Calculated properties

With HSE06-D3//r2SCAN+rVV10, we obtain for O3 adsorbed on fluorinated rutile TiO2(110), with 5.2 terminal F and 5.2 bridging F per nm² (coverage 0.87 per nm², intact) (remark: not checked against measurements; depends on the slab's thickness; the surface is metastable, as it has a lower form) an adsorption energy, defined as E(adsorbate/surface) − E(surface) − E(free adsorbate) of -0.18 eV.
With rev-vdW-DF2//r2SCAN+rVV10, we obtain for AlMe3 adsorbed on 4H-SiC(000-1), with one H on each top C atom (coverage 1.02 per nm², intact) (remark: not checked against measurements; counts from the monomer, though the vapour can be largely dimers) an adsorption energy, defined as E(adsorbate/surface) − E(surface) − E(free adsorbate) of -0.42 eV.
Calculations on HCHO adsorbed on Si-terminated PtSi(011) (axes b < a < c) with optB88-vdW//rev-vdW-DF2 (remark: the same calculation in rev-vdW-DF2 missed its lab check) yield an energy of adsorption (negative = exothermic) of -2.01 eV and a ΔE$_{f}$ (vs. CH$_{4}$(g), H$_{2}$O(g), H$_{2}$(g)) of 0.25 eV.
With RPA@PBEsol//r2SCAN+rVV10, we obtain for monomeric trimethylaluminum on bare InP(110) (coverage 0.68 per nm², intact) (remark: not checked against measurements; counts from the monomer, though the vapour can be largely dimers) an adsorption energy, defined as E(adsorbate/surface) − E(surface) − E(free adsorbate) of -1.10 eV.
With ωB97M-V//r2SCAN+rVV10, we obtain for SiMe3(NHSiMe3) adsorbed on bare monoclinic HfO2(-111) (coverage 0.76 per nm², intact) (remark: not checked against measurements; at best metastable, as a reacted form is lower in r2SCAN+rVV10) an adsorption energy, defined as E(adsorbate/surface) − E(surface) − E(free adsorbate) of -1.65 eV.
With r2SCAN+rVV10//rev-vdW-DF2, we obtain for CH$_{2}$CHCHCH$_{2}$(ads) on Ru(10$\bar{1}$1) (remark: the same calculation in rev-vdW-DF2 missed its lab check) an energy of adsorption (negative = exothermic) of -3.19 eV and a formation energy w.r.t. CH$_{4}$(g) + H$_{2}$(g) of 2.16 eV.
Calculations on Hf(NEtMe)4 adsorbed on a free monolayer of MoS2 (coverage 0.72 per nm², intact) with RPBE-D3//r2SCAN+rVV10 (remark: not checked against measurements) yield an adsorption energy, defined as E(adsorbate/surface) − E(surface) − E(free adsorbate) of -0.97 eV.
Calculations on atomic O adsorbed on bare C54-TiSi2(001) (coverage 0.64 per nm²) with r2SCAN+rVV10 (remark: not checked against measurements; the thin slab distorts; the surface is metastable, as it has a lower form) yield an adsorption energy, defined as E(adsorbate/surface) − E(surface) − E(free adsorbate) of -6.91 eV and an E$_{ads}$ (vs. ½ O$_{2}$) of -4.07 eV.
Calculations on Ir(acac)3 adsorbed on bare Ir(111) (coverage 0.63 per nm², intact) with vdW-DF2 (remark: the same calculation in r2SCAN+rVV10 missed its lab check) yield an adsorption energy, defined as E(adsorbate/surface) − E(surface) − E(free adsorbate) of 0.34 eV.
Calculations on SiI3N(C(CH3)(NCH3))(CH3) adsorbed on Si-terminated IrSi(011) (axes b < a < c) with optB88-vdW//rev-vdW-DF2 (remark: the same calculation in rev-vdW-DF2 missed its lab check; a lower, chelated state may have been missed) yield an energy of adsorption (negative = exothermic) of -1.63 eV and a formation energy w.r.t. CH$_{4}$(g), NH$_{3}$(g), SiH$_{4}$(g), HI(g) and H$_{2}$(g) of 0.07 eV.
With optB88-vdW//rev-vdW-DF2, we obtain for Mo(CH2CHCH2)Cp(CO)2 adsorbed on Mo(110) precovered with 1.7 CH2CHCH2 per nm² (1.75 nm² cell) (remark: the same calculation in rev-vdW-DF2 missed its lab check on clean surfaces; an adsorbed state may be short-lived) an energy of adsorption (negative = exothermic) of -4.50 eV.
With RPBE-D3//r2SCAN+rVV10, we obtain for H$_{2}$S adsorbed on the clean In$_{0.5}$Ga$_{0.5}$As(110) surface (coverage 0.69 per nm², intact) (remark: the same calculation in r2SCAN+rVV10 missed its lab check; the alloy is an ordered stand-in) an adsorption energy, defined as E(adsorbate/surface) − E(surface) − E(free adsorbate) of -0.68 eV.
Calculations on CoCp2 adsorbed on amorphous Si3N4 with 4.3 NH2 and 4.3 NH per nm² (coverage 0.86 per nm², intact) with rev-vdW-DF2//r2SCAN+rVV10 (remark: not checked against measurements; one small patch, and a learned potential made the glass; the surface is metastable, as it has a lower form) yield an adsorption energy, defined as E(adsorbate/surface) − E(surface) − E(free adsorbate) of -0.62 eV.
Calculations on InMe3 adsorbed on α-cristobalite SiO2(101) with 4.9 Si-CH3 per nm² (coverage 0.61 per nm², intact) with HSE06-D3//r2SCAN+rVV10 (remark: not checked against measurements) yield an adsorption energy, defined as E(adsorbate/surface) − E(surface) − E(free adsorbate) of -0.56 eV.
Calculations on pyridine adsorbed on bare NiSi(010), in the setting Pnma, whose b is the shortest axis (coverage 0.89 per nm², intact) with vdW-DF2 (remark: not checked against measurements; the thin slab distorts; the surface is metastable, as it has a lower form) yield an adsorption energy, defined as E(adsorbate/surface) − E(surface) − E(free adsorbate) of -0.63 eV.
With ωB97M-V//r2SCAN+rVV10, we obtain for SiH(NMe2)3 adsorbed on fluorinated monoclinic ZrO2(-111), with 18.0 F per nm² (coverage 0.75 per nm², intact) (remark: not checked against measurements; the surface is metastable, as it has a lower form) an adsorption energy, defined as E(adsorbate/surface) − E(surface) − E(free adsorbate) of -0.96 eV.
With RPBE//rev-vdW-DF2, we obtain for CHCOH(ads) on Rh(111) (remark: the same calculation in rev-vdW-DF2 missed its lab check) an energy of adsorption (negative = exothermic) of -2.62 eV and a ΔE$_{f}$ (vs. CH$_{4}$(g), H$_{2}$O(g), H$_{2}$(g)) of 3.02 eV.
Calculations on CF adsorbed on amorphous Al2O3 with 7.2 OH per nm² (coverage 0.90 per nm², intact) with ωB97M-V//r2SCAN+rVV10 (remark: not checked against measurements; one small patch, and a learned potential made the glass; the surface is metastable, as it has a lower form; at best metastable, as a reacted form is lower in r2SCAN+rVV10; a bond of the surface opens) yield an adsorption energy, defined as E(adsorbate/surface) − E(surface) − E(free adsorbate) of -1.38 eV.
Calculations on SiHF$_{3}$(ads) on W(110) with optB88-vdW//rev-vdW-DF2 (remark: the same calculation in rev-vdW-DF2 missed its lab check; some starts fell apart, so it may be short-lived) yield an energy of adsorption (negative = exothermic) of -0.28 eV and a ΔE$_{f}$ (vs. HF(g), SiH$_{4}$(g), H$_{2}$(g)) of -4.35 eV.
With ωB97M-V//r2SCAN+rVV10, we obtain for ZnEt2 adsorbed on bare β-Ga2O3(010) (coverage 0.73 per nm², intact) (remark: not checked against measurements; the surface is metastable, as it has a lower form; at best metastable, as a reacted form is lower in r2SCAN+rVV10) an adsorption energy, defined as E(adsorbate/surface) − E(surface) − E(free adsorbate) of -2.37 eV.
With r2SCAN+rVV10, we obtain for adsorbed SF$_{4}$ on clean CoSi$_{2}$(111) with a Si–Co–Si triple layer as the outermost layer (coverage 0.91 per nm², intact) (remark: not checked against measurements; at best metastable, as a reacted form is lower in r2SCAN+rVV10) an adsorption energy, defined as E(adsorbate/surface) − E(surface) − E(free adsorbate) of -0.29 eV.
With r2SCAN+rVV10, we obtain for the MoOCl$_{4}$ adsorption complex on fully NH-terminated TiN(111), the NH sitting in the following N layer positions (coverage 1.08 per nm², intact) (remark: not checked against measurements; an idealized termination) an adsorption energy, defined as E(adsorbate/surface) − E(surface) − E(free adsorbate) of -2.89 eV.
Calculations on Ta(NMe2)5 adsorbed on hydroxylated rutile SnO2(110), with 4.7 terminal OH and 4.7 bridging OH per nm² (coverage 0.78 per nm², intact) with r2SCAN+rVV10 (remark: not checked against measurements; the gap nearly closes, so it's sensitive to the cell and method; depends on the slab's thickness) yield an adsorption energy, defined as E(adsorbate/surface) − E(surface) − E(free adsorbate) of -0.96 eV.
With ωB97M-V//r2SCAN+rVV10, we obtain for HCl on 2×1-reconstructed Si$_{0.5}$Ge$_{0.5}$(100) with both atoms of each dimer capped by one H (coverage 0.82 per nm², intact) (remark: not checked against measurements; one random arrangement of the alloy) an adsorption energy, defined as E(adsorbate/surface) − E(surface) − E(free adsorbate) of -0.22 eV.